DFT results

Task: estimate the r²SCAN result for a (101̄3)-oriented surface of Sr₃SbBO₃ [P6₃/mmc] (remark: may be polar).
Answer: surface energy 0.89 J m-2

Q: What does r²SCAN give for the (111) surface of MnNi2 [Cmmm]?
A: The surface energy is 2.30 J m-2.

Q: What does r2SCAN+rVV10 give for a (101̄4)-oriented surface of pilsenite (Bi₄Te₃)?
A: The surface energy is 0.50 J m-2.

Q: What does r2SCAN+rVV10 give for a (21̄1̄1)-oriented surface of SrBi₂O₆ [P3̄1m]?
A: The surface energy is 0.97 J m-2.

Task: estimate the r²SCAN result for a (011)-oriented surface of Zr₂Al₃ [Fdd2].
Answer: surface energy 2.00 J m-2

Task: estimate the r²SCAN result for a (311̄)-oriented surface of CoTi₂S₄ [C2/m].
Answer: surface energy 0.63 J m-2

Task: estimate the r²SCAN result for a (001)-oriented surface of Cs₂RuO₄ [Pnma].
Answer: surface energy 0.20 J m-2

Q: What does r²SCAN give for the (114) surface of NaAlH4 [I41/a]?
A: The surface energy is 0.25 J m-2.

Task: estimate the r²SCAN result for a (110)-oriented surface of KInSe₂ [I4/mcm].
Answer: surface energy 0.23 J m-2

Q: What does r²SCAN give for the (310) surface of MoMn2P12 [C2/c] (no spin)?
A: The surface energy is 1.50 J m-2.

Task: estimate the r²SCAN result for a (031)-oriented surface of Y₃Os [Pnma].
Answer: surface energy 1.07 J m-2

Q: What does r2SCAN+rVV10 give for a (310)-oriented surface of half-Heusler YNiBi (no spin)?
A: The surface energy is 1.49 J m-2.

Q: What does r²SCAN give for a (100)-oriented surface of Li₃Co₃Ti₆O₁₆ [P2₁]?
A: The surface energy is 0.97 J m-2.

Task: estimate the r²SCAN result for a (101̄)-oriented surface of Ti₄N [C2/m].
Answer: surface energy 2.10 J m-2

Q: What does r²SCAN give for a (101)-oriented surface of CaPtGe₂ [Immm]?
A: The surface energy is 0.98 J m-2.

Task: estimate the r²SCAN result for a (213̄0)-oriented surface of CaNi₂Zn₃ [P6/mmm] (no spin).
Answer: surface energy 1.36 J m-2

Q: What does r2SCAN+rVV10 give for the (10-1) surface of C22H4O2F8 [P-1]?
A: The surface energy is 0.13 J m-2.

Q: What does r²SCAN give for a (202̄1)-oriented surface of DyMgIn [P6̄2m]?
A: The surface energy is 1.15 J m-2.

Task: estimate the r²SCAN result for a (112)-oriented surface of MgTa₃Ru₄ [Pmmm].
Answer: surface energy 2.38 J m-2

Q: What does r2SCAN+rVV10 give for a (011̄)-oriented surface of Hf₁₅SiO₃₂ [P1]?
A: The surface energy is 1.57 J m-2.

Task: estimate the r²SCAN result for a (123̄1)-oriented surface of La₂Mn₃Cu₉Sb₇ [P6̄].
Answer: surface energy 0.72 J m-2

Q: What does r2SCAN+rVV10 give for a (100)-oriented surface of Ag₂CuTaTe₄ [P4̄2m] (remark: may be polar)?
A: The surface energy is 0.53 J m-2.

Task: estimate the r²SCAN result for a (100)-oriented surface of CePdPtGe₂ [P4/nmm].
Answer: surface energy 1.21 J m-2

Q: What does r²SCAN give for a (001)-oriented surface of tetragonal perovskite SrSnO₃?
A: The surface energy is 1.30 J m-2.

Task: estimate the r²SCAN result for the (010) surface of KBiO2 [C2/c].
Answer: surface energy 0.20 J m-2

Q: What does r²SCAN give for the (102) surface of Al2SbP [I-42d]?
A: The surface energy is 0.79 J m-2.

Q: What does r²SCAN give for a (101)-oriented surface of RuSi₄P₄ [P1] (remark: may be polar)?
A: The surface energy is 1.49 J m-2.

Task: estimate the r2SCAN+rVV10 result for a (112̄)-oriented surface of NaCuS₂ [P2₁/c] (remark: may be polar).
Answer: surface energy 0.46 J m-2

Q: What does r²SCAN give for a (0001)-oriented surface of Mn₅Co₆Ga [P3̄m1]?
A: The surface energy is 2.38 J m-2.

Task: estimate the r²SCAN result for a (010)-oriented surface of K₃AuGe₄ [Pmmn].
Answer: surface energy 0.30 J m-2

Q: What does r²SCAN give for a (100)-oriented surface of chalcopyrite ZnGeP₂ [I4̄2d]?
A: The surface energy is 0.98 J m-2.

Q: What does r²SCAN give for a (100)-oriented surface of Ca₆ZrS₈ [Fm3̄m]?
A: The surface energy is 0.51 J m-2.